Calculated properties

InGaZnO4 quenched into the amorphous state at 270 K ps⁻¹, O atom (bonded to 3 In; 2.79 Å from the defect) at an O vacancy holding two H (charge +2; as one H on metal and a hydroxyl; the missing O was bonded to 2 In, 1 Ga and 1 Zn; nearest metals Ga at 1.7 Å, Zn at 2.2 Å, In at 2.3 Å, In at 2.3 Å and In at 3.7 Å); r²SCAN (remark: such values missed their lab check; a learned potential made the glass); quadrupole coupling C_Q of ¹⁷O: -4.07 MHz; field-gradient asymmetry η: 0.89